DFT results

Within HSE06, Cd_C in 4H-silicon carbide (substitutional site 2b, coordination number 4 with Si ligands, mean bond length at the site 1.88 Å) is found to have a zero phonon line (electron capture at charge +2) of 1.72 eV, a relaxation energy (electron capture at charge +2) of 0.25 eV, a mean phonon energy (electron capture at charge +2) of 76 meV, a lower bound on the Huang Rhys factor (electron capture at charge +2) of 3.3, a classical barrier to nonradiative capture (electron capture at charge +2) of 2.16 eV and an emission peak if radiative (electron capture at charge +2) of 1.47 eV.